Computed values

* amorphous In2O3, O atom (bonded to 4 In at 2.08 to 2.51 Å), undefected host, quenched structure no. 6: r2SCAN with semicore states (remark: such values missed their lab check; a learned potential made the glass) ¹⁷O C_Q 2.87 MHz
* the reaction Al(C2H5)2(Cp)* → Al(C2H5)2* + (Cp)* on Al-terminated Ni2Al3(10-11): harmonic transition-state theory on r2SCAN+rVV10//rev-vdW-DF2 (remark: the same calculation in rev-vdW-DF2 missed its lab check on barriers; the barrier may be too low, as DFT didn't follow the whole path) 300 °C reverse rate constant per site at unit coverages, log10(k/s⁻¹) 5.9, log10 of the reaction probability per incident gas molecule at 300 °C 0.0
* m-HfO2(-111), bare before treatment, with S on O sites at 6.9 nm⁻², recoil ejection of Hf from the surface, momentum imparted along the outward normal to Hf lying 1.21 Å below the uppermost atom and held to the surface by 5 Hf-S bonds, 1.31 nm² surface cell at 0 K: r2SCAN+rVV10 on r2SCAN geometries (remark: not checked against measurements) vertical dissociation energy for removing a neutral hafnium atom at fixed geometry 16.71 eV
* ZrSiO4 (zirconium silicate) (No. 141), molybdenum interstitial defect: DFT-HSE06 (remark: a lower state may be missing; this method missed its lab check on levels) emission FWHM at 300 K for electron capture in charge state +3 0.68 eV
* dissociation of adsorbed Ti(C6H6)2 into adsorbed Ti(C6H6) and C6H6 on Si-terminated C49 TiSi2(021) (lattice parameters a < c < b): rev-vdW-DF2 (remark: this method missed its lab check; the path may rise further; only an estimate, as no saddle converged) transition-state energy relative to the adsorbed reactant 0.21 eV, transition-state energy relative to the gas-phase reactant -0.68 eV
* the reaction AlH(CH3)2* → AlH(CH3)* + CH3* on Al-terminated γ-TiAl(110) precovered with 8.8 Cl per nm², 1.37 nm² cell: rev-vdW-DF2 (remark: this method missed its lab check on clean surfaces' barriers; the layer has a lower arrangement that the search missed; the surface itself rearranges; counts from the reactant's rearranged layer; the top may be too high, as its layer is in a higher form than the reactant's; the search may have missed a lower arrangement of the layer; may include a further rebuilding of the surface; the layer is metastable; it binds differently on the clean surface; the clean surface's value is doubtful) change in transition-state energy from the clean surface, with both energies relative to the gas 0.34 eV
* rutile (titanium dioxide), substitutional ruthenium on the titanium site, charge +1, spin 3/2, about D2h symmetry, nucleus: Ti with 6 O at 1.93 to 2.02 Å, 3.59 Å from the atom with the most spin, mean of 4 alike: DFT-HSE06 net spin within the atom's Voronoi cell 0.005 electrons, l = 0 projected spin population in the atom's PAW sphere 0.001 electrons, p-orbital spin population in the atom's PAW sphere 0.001 electrons, atomic d spin population ρd (PAW sphere) 0.004 electrons
* CH2* on PF3-precovered Ir(111), 2.9 PF3 nm⁻², A = 1.03 nm²: rev-vdW-DF2 (remark: this method missed its lab check on clean surfaces; an adsorbed state may be short-lived) formation energy referenced to gas-phase CH4 and H2 0.63 eV, ΔE_ads relative to the clean surface (positive = weaker adsorption) -0.02 eV
* (101)-oriented alpha-cristobalite SiO2 with a silanol number of 4.9 OH/nm2 (all single silanols), reaction O-Ge(OEt)3* + NH3 → O-Ge(NH2)(OEt)2* + EtOH (co-reactant's ligand exchange; following O-H* + Ge(OEt)4 → O-Ge(OEt)3* + EtOH; the grafted Ge is bonded to one O of the surface), simulation cell of area 1.63 nm²: rev-vdW-DF2//r2SCAN+rVV10 (remark: not checked against measurements) adsorption energy prior to reaction (negative values indicate binding) -0.71 eV, ΔE_rxn (separated reactants → separated products) 0.51 eV, net energy change from isolated reactants to isolated products at the most favorable site examined 0.23 eV, pre-desorption reaction energy E_rxn (vs. separated reactants) -0.33 eV, energy of desorption of the volatile reaction product 0.83 eV
* amorphous InGaZnO4 slab bearing 6.9 OH per square nanometer of surface, band of the Si-H stretch of SiH2 bonded to N and O (the higher in wavenumber of 2 such; one mode per cell) at the reacting site before the step O-H* + O-SiH2(NEt2)* → (O)2SiH2* + HNEt2 (earlier: SiH2(NEt2)2 binds at O-H and loses NEt2 as HNEt2), simulation cell of 1.2 nm²: DFT-PBEsol (remark: one small patch, and a learned potential made the glass) mean length of the bonds involved in the stretch 1.499 Å
* non-crystalline In-Zn oxide of metal composition In:Zn = 5:1, O atom (neighbours Zn at 1.99 Å (which has 4 O), In at 2.10 Å (5 O), In at 2.20 Å (5 O), In at 2.38 Å (5 O); 3.97 Å from the defect) at an O vacancy (charge +2; the missing O was bonded to 4 In; nearest metals In at 2.2 Å, In at 2.2 Å, In at 2.4 Å, In at 2.4 Å and In at 3.0 Å), 1 eV smearing, energy calibration from the experimental ZnO peak position: LAK with a full core hole on r2SCAN geometries (remark: not checked against measurements; a learned potential made the glass) oxygen K-edge photoabsorption cross section at peak 1 of 3 1.05 Mb, σ_peak (O K-edge, 2nd of 3 peaks) 0.73 Mb, photoabsorption cross-section σ at the 3rd of 3 O K-edge peaks 0.48 Mb
* diamond-cubic germanium, complex formed by an oxygen interstitial defect and gallium at a substitutional site, at the measured lattice, charge -1, atom: Ge with 1 O at 1.81 Å, 1 Ga at 2.41 Å and 2 Ge at 2.42 Å, 1.8 Å from the defect: DFT-r2SCAN net Bader charge on Ge in the ground state 0.46 e, defect-induced change in the Bader charge on germanium 0.46 e
* IrO2 (iridium oxide) (No. 136), substitutional cobalt on the iridium site: optB86b-vdW on r2SCAN geometries (remark: not checked against measurements) Co impurity formation energy, referenced to bulk Co and bulk Ir -0.45 eV
* [Hf(C2H4NO2)2(OH)3]⁻ dissolved in water, pentagonal bipyramidal, singlet, ligand bound by 2 amine N and 2 carboxyl O; ligand, in any protonation state: glycinate: ωB97M-V/SMD//B3LYP-D4 with no outer waters Hf IAO atomic charge 1.62 e, mean intrinsic atomic orbital charge per glycinate ligand -0.51 e, average intrinsic atomic orbital (IAO) charge per OH ligand -0.54 e, maximum hydrogen IAO charge 0.384 e
* RhSi (rhodium silicide) (No. 62), substitutional germanium on the rhodium site, chemical potentials bounded by the elemental phases or spontaneous vacancy formation, competing compounds not considered: RPBE on r2SCAN geometries (remark: not checked against measurements) solution energy of Ge under Rh-rich conditions, relative to bulk Ge 2.99 eV, solution energy of Ge under Si-rich conditions, relative to bulk Ge 1.41 eV
* a-InGaZnO (In:Ga:Zn = 3:2:1), O atom (bonded to 2 In and 2 Ga; 3.27 Å from the defect) at an O vacancy with one H 3.5 Å away (charge -1; as H on metal; the missing O was bonded to 1 Ga and 3 Zn; the metals nearest to the vacant site are Zn at 1.5 Å, Ga at 1.7 Å, Zn at 2.0 Å, In at 3.3 Å and Ga at 3.5 Å): HSE06 on r2SCAN geometries (remark: such values missed their lab check; a learned potential made the glass; metals trap two of the electrons, and in HSE06 such forms are almost never as stable as charge +1) ¹⁷O C_Q -1.73 MHz
* wurtzite ZnO (P63mc), Ag on Zn's site next to F on O's site, in its lowest form at each charge: DFT-r2SCAN (remark: not checked against measurements) ε(1+/0) − Ev 0.11 eV, pressure coefficient of ε(+1/0) − EV -6 meV/GPa, d[EC − ε(+1/0)]/dP 16 meV/GPa
* non-crystalline Ga-Zn oxide of metal composition Ga:Zn = 2:1, Ga atom (bonded to 4 O; to 5 O without the defect; 2.61 Å from the defect) at interstitial H (charge -1; as H on metal; nearest metals Ga at 1.5 Å, Ga at 2.6 Å, Ga at 2.8 Å, Ga at 3.1 Å and Zn at 3.1 Å): DFT-r2SCAN (remark: such values missed their lab check; a learned potential made the glass; usually not the lowest form at this charge; includes a lasting rearrangement of the glass) C_Q (e²qQ/h) of ⁷¹Ga -17.2 MHz, asymmetry parameter η of the electric field gradient tensor 0.83
* amorphous In-Ga-Zn oxide (In:Ga:Zn = 1:3:6), Ga atom (bonded to 4 O at 1.83 to 1.89 Å) (the highest in coupling of 3 such), defect-free, quenched sample 5: r2SCAN with semicore states (remark: such values missed their lab check; a learned potential made the glass) C_Q (e²qQ/h) of ⁷¹Ga 15.0 MHz
* bare Mo(110) slab, N atom (bonded to 2 C and Mo) of intact adsorbed Mo(NMe2)4, coverage 0.89 × 10¹⁴ cm⁻²: r2SCAN on r2SCAN+rVV10 geometries (remark: partly dissociated, with a bond stretched by over 18%) net Bader charge of the nitrogen atom in the ground state -1.16 e, Bader charge of N with the core hole (hole charge included) -1.16 e, increase in the adsorbate's Bader electron population with the core hole (an overestimate of the charge transfer) 0.85
* cubic Y2O3 (Ia-3), Zn on Y's site, charge +1, spin 1, on the Y site with 6 O at a mean 2.28 Å, about C2 symmetry, nucleus: O with 1 Zn at 2.17 Å and 3 Y at 2.32 to 2.38 Å, 2.94 Å from the atom with the most spin, mean of 2 alike: r2SCAN on HSE06 geometries (remark: a lower, rearranged state exists) eQV_zz/h at the ¹⁷O nucleus -3.60 MHz, net spin within the atom's Voronoi cell 0.103 electrons
* α-germanium selenide (No. 62), substitutional bismuth on the selenium site: r2SCAN+rVV10 with HSE06 band edges (remark: a further charge may be stable; this method missed its lab check) most positive stable charge 1 e, lower limit of the stable charge states -1 e
* Si dangling bond (backed by three C) with added Br near the interface of nitrided SiO2 on the polar faces of 4H-SiC, 0.7 Å into the 4H-SiC from interface 1 (4H-SiC Si face (0001), SiO2 nitrided): HISS (remark: one site in one model; the site was built around H, so may be tight; a lower structure may be missing; its depth differs with its charge; not checked against measurements) energy released on binding a free Br atom, with the defect in charge state 0 both before and after 3.31 eV, binding energy of Br relative to the gas-phase atom (Fermi energy at the valence-band maximum of 4H-SiC, positive if favourable) 1.50 eV, E_bind(Br) (isolated-atom reference, exothermic positive, EF at midgap of 4H-SiC) 3.31 eV, energy cost of removing the bound Br as a free atom with EF at the conduction band edge of 4H-SiC 2.95 eV
* Co_Mo + H adatom pair in a suspended 2H-MoS2 monolayer: DFT-HSE06 (remark: such sites, shapes and spins missed their lab check) Co–S bond length to the nearest neighbor (q = -1) 2.17 Å, net Bader charge of Co in the -1 charge state 0.60 e, H–S bond length to the nearest neighbor (q = -1) 1.35 Å, h_H above the outer atomic plane (q = -1) 1.13 Å, net Bader charge of H in the -1 charge state -0.02 e, total magnetic moment (spin only) in charge state -2 0.0 μB
* Sn substituting for Ta in amorphous Ta39Al14N47, mean of the per-site values: PBEsol on r2SCAN geometries (remark: not checked against measurements; a learned potential made the glass) E_sub with μ_Sn and μ_Ta set to the bulk elements 3.06 eV
* short-circuited Mo(110)/Hf0.5Zr0.5O2(001)/Mo(110) capacitor with a polar Pca2_1 film, 8 cation planes thick, ordered alloy, bcc Mo strained to fit the film, single domain, polarization counted from cubic fluorite, with Ge in place of all the outermost cations at its top interface, polarized toward the top interface, planes counted from the interface that the polarization points away from: r2SCAN+rVV10 (remark: not checked against measurements; an interface reacted) out-of-plane polar cation–anion displacement in cation layer 2 0.25 Å, out-of-plane polar cation–anion displacement in cation layer 3 0.26 Å, out-of-plane polar cation–anion displacement in cation layer 4 0.27 Å, out-of-plane polar cation–anion displacement in cation layer 5 0.27 Å, out-of-plane polar cation–anion displacement in cation layer 6 0.27 Å, out-of-plane polar cation–anion displacement in cation layer 7 0.28 Å
* fluorinated α-Al2O3 (0001) surface with 15.3 bridging F/nm², after uptake of 2.9 HF/nm², cell area 1.37 nm²: rev-vdW-DF2//r2SCAN+rVV10 (remark: a rebuilt layer, which a real surface needn't reach) vacuum level shift relative to the unmodified surface, referenced to the electrostatic potential deep in the slab -0.09 eV
* gas-phase ion-pair formation e⁻ + S(OH)(OtBu) → S(OH)⁻ + OtBu⁺ (rearranged) + e⁻: r2SCAN-D4//ωB97X-D3(BJ) (remark: not checked against measurements) thermochemical threshold Eth(0 K) 7.10 eV
* Si(110) with one F bonded to every outermost Si atom, etch step (*Si)(*SiF)SiF2 + Br(g) → (*Si)SiBrF2 + *SiF• (Br• breaking the Si-Si chain bond; once the site has reacted with 1 F2), cell area 1.25 nm²: RPBE//r2SCAN+rVV10 (remark: not checked against measurements; without the halogen atom's spin-orbit coupling) reaction energy relative to the separated reactants -0.43 eV
* a-Hf2Si2O5N2, reaction Si-N + H2 → Si-H + H-N of one molecule with one Si-N bond, lowest of all such bonds tested: rev-vdW-DF2 on r2SCAN+rVV10 geometries (remark: the same calculation in r2SCAN+rVV10 missed its lab check on reaction energies; a learned potential made the glass; the search is unsure in glasses with a metal) ΔrE relative to the infinitely separated molecule and glass, negative if exoergic -1.08 eV
* gas-phase ligand-exchange reaction SnCl2 + AlH(CH3)2 → SnHCl + Al(CH3)2Cl: PW6B95-D3(BJ)//ωB97X-D3(BJ) (remark: not checked against measurements) reaction enthalpy ΔHr (298 K) -20.0 kJ mol⁻¹
* one adsorbed Zr atom on an Zn(0001) substrate: r2SCAN+rVV10 nearest Zn neighbor distance in the transition-state geometry of the most favorable hop 2.65 Å, elevation above the unadsorbed surface's outermost atom at the activated state of the easiest hop 1.87 Å, Bader partial charge at the lowest-barrier hop's transition state 0.82 e, magnitude of the Hirshfeld atomic spin population N↑ − N↓ of the adatom at the easiest hop's saddle point 1.84 μB